Computed values

## regular Si-Si bond with added 2 H near the interface of nitrided SiO2 on Si(001), 1.2 Å on the silicon side of interface no. 1
HSE06 hybrid DFT results
remark: one site in one model; shallow levels aren't counted
stable charge across the gap of Si: 0.00 e